At the PBEsol level, GaAlNAs [P3m1, No. 156] shows a density of states within about 0.4 eV of the Fermi level of 0.107 states/eV per atom.
According to PBE, Hf₃TaSi₈ (hafnium tantalum silicide) [C222, No. 21] has a density of states within about 0.4 eV of the Fermi level of 0.250 states/eV per atom.
At the r²SCAN level, a Zn dopant on a B site (site 3 of 5) in GaB₅P₃As₃ [P3m1, No. 156] (1/15 substitution) shows a density of states within about 0.4 eV of the Fermi level of 0.058 states/eV per atom.
According to PBE, a neutral N vacancy (site 1 of 5) in GaB5N5P [P3m1] (48-atom cell) has a density of states within about 0.4 eV of the Fermi level of 0.049 states/eV per atom.
At the PBEsol level, a Ge dopant on a Si site (next to 2 Si and 4 Ti) in ordered Zr₀.₂₅Ti₀.₇₅Si₂ [Amm2, No. 38] (4.17% Ge substitution) shows a density of states within about 0.4 eV of the Fermi level of 0.289 states/eV per atom.
According to r²SCAN, BaPtSb (barium platinum antimonide) [P-6m2, No. 187] (remark: doubtful) has a density of states within about 0.4 eV of the Fermi level of 0.518 states/eV per atom.
At the r²SCAN level, ordered Sn₀.₁Ge₀.₇Si₀.₂ [R3m, No. 160] shows a density of states within about 0.4 eV of the Fermi level of 0.038 states/eV per atom.
At the r²SCAN+rVV10 level, a neutral Ba vacancy in Ba2FeTaO6 [P4/mmm] (30-atom cell) (remark: not the ground state) shows a density of states within about 0.4 eV of the Fermi level of 0.108 states/eV per atom, a spin polarisation near the Fermi level of 57.30 %, a net spin moment of the cell of 13.02 μB and a largest spin moment on one atom of 3.892 μB.
According to PBEsol, bcc Ta has a density of states within about 0.4 eV of the Fermi level of 1.274 states/eV per atom.
At the PBEsol level, TaNbN (tantalum niobium nitride) [Cm, No. 8] shows a density of states within about 0.4 eV of the Fermi level of 0.387 states/eV per atom.
According to vdW-DF-cx, Zr₂CS MAX phase has a density of states within about 0.4 eV of the Fermi level of 0.214 states/eV per atom.
At the r²SCAN+SOC level, a Zn dopant on an In site (next to 6 Sb) in InSb (indium antimonide) [Cmcm, No. 63] (1/12 substitution) shows a density of states within about 0.4 eV of the Fermi level of 0.365 states/eV per atom.